[r²SCAN] MoP [P-6m2], free-standing 0.84 nm thick (10-10) film, 6 atomic layers, unlike faces with the top one P-terminated, with 9.7 F atoms/nm² adsorbed in an ordered layer on the top face: vertical distance of fluorine above the slab's uppermost atom = 1.59 Å, shortest F–P adsorbate–substrate distance = 1.59 Å
[r²SCAN] rhodium metal [Fm-3m, no. 225], self-supporting film (orientation (111), thickness 1.76 nm), 8 atomic layers, with 8 F atoms/nm² adsorbed in an ordered layer on the top face: vertical distance of fluorine above the slab's uppermost atom = 1.61 Å, shortest F–Rh adsorbate–substrate distance = 2.09 Å
[r²SCAN] scandium trialuminide [Pm-3m, no. 221], self-supporting film (orientation (111), thickness 0.71 nm), 3 atomic layers, with 3.5 F atoms/nm² adsorbed in an ordered layer on the top face: vertical distance of fluorine above the slab's uppermost atom = 1.28 Å, shortest F–Al adsorbate–substrate distance = 1.81 Å, shortest F–Sc adsorbate–substrate distance = 2.13 Å
[r²SCAN] molybdenum [Im-3m, no. 229], self-supporting film (orientation (110), thickness 1.12 nm), 5 atomic layers, with 7.1 F atoms/nm² adsorbed in an ordered layer on the top face: vertical distance of fluorine above the slab's uppermost atom = 1.54 Å, shortest F–Mo adsorbate–substrate distance = 2.10 Å
[r²SCAN] cobalt monosilicide [P213, no. 198], self-supporting film (orientation (100), thickness 1.1 nm), 20 atomic layers, both faces Co/Si-terminated and cut 0.87 Å above the next Co/Si layer, with 5.2 F atoms/nm² adsorbed in an ordered layer on the top face (remark: magnetic here, unlike the bulk, perhaps spuriously): vertical distance of fluorine above the slab's uppermost atom = 1.59 Å, shortest F–Si adsorbate–substrate distance = 1.63 Å
[r²SCAN] nickel monoaluminide [Pm-3m, no. 221], self-supporting film (orientation (100), thickness 1.29 nm), 9 atomic layers, both faces Al-terminated, with 6.1 F atoms/nm² adsorbed in an ordered layer on the top face: vertical distance of fluorine above the slab's uppermost atom = 1.68 Å, shortest F–Al adsorbate–substrate distance = 1.68 Å
[r²SCAN] ruthenium aluminide [Pm-3m, no. 221], self-supporting film (orientation (100), thickness 1.04 nm), 7 atomic layers, both faces Al-terminated, with 5.6 F atoms/nm² adsorbed in an ordered layer on the top face: vertical distance of fluorine above the slab's uppermost atom = 1.68 Å, shortest F–Al adsorbate–substrate distance = 1.68 Å
[r²SCAN] molybdenum disilicide [I4/mmm, no. 139], self-supporting film (orientation (101), thickness 0.59 nm), 6 atomic layers, both faces Si-terminated and cut 0.99 Å above the next Mo layer, with 7.4 F atoms/nm² adsorbed in an ordered layer on the top face: vertical distance of fluorine above the slab's uppermost atom = 1.22 Å, shortest F–Si adsorbate–substrate distance = 1.67 Å